Simulation summary

B3LYP-D4/C-PCM with no outer waters run on aqueous [Ru(C6H5O2)(H2O)4]²⁺ ion, octahedral, doublet, ligand bound by 1 phenolic O and 1 phenolic OH, protonated at coordinated phenolic O; ligand, in any protonation state: catecholate finished: bond length from Ru to the ligand's phenolic O = 1.931 Å, bond length from Ru to the ligand's phenolic OH = 2.095 Å, distance from Ru to the nearest coordinated water oxygen = 2.061 Å, max. ruthenium–water bond length r(Ru–Ow) = 2.106 Å
B3LYP-D4/C-PCM with no outer waters run on aqueous [Ru(C9H6NO)(H2O)4]²⁺ ion, octahedral, doublet, ligand bound by 1 phenolic O and 1 ring N; ligand, in any protonation state: 8-hydroxyquinolinate finished: bond length from Ru to the ligand's phenolic O = 1.943 Å, bond distance between the ruthenium centre and the N donor in the ligand ring = 2.035 Å, distance from Ru to the nearest coordinated water oxygen = 2.061 Å, max. ruthenium–water bond length r(Ru–Ow) = 2.151 Å